formula; symmetry; theory; calculated absorption onset energy minus bandgap [eV]; optical absorption edge at 10 μm⁻¹ (direct transitions only) [eV]; coefficient of direct absorption for 589 nm light [per μm]; photovoltaic efficiency limit of a 0.5 μm film from direct optical transitions [%]
AgTcBr5; C2/c; r²SCAN+rVV10 shifted to the HSE06 gap; 0.06; 2.02; 17; 29.4